formula & space group & method & volumetric mass density [g/cc] & mean NN distance [Å] & a-axis length [Å] & b lattice parameter [Å] & lattice parameter c [Å] & angle β between the conventional lattice vectors a and c [degrees] \\
\hline
Pb$_2$SnZn$_3$As$_3$Sb$_3$ & Cm & r²SCAN & 6.273 & 2.622 & 7.468 & 12.95 & 7.645 & 109.2 \\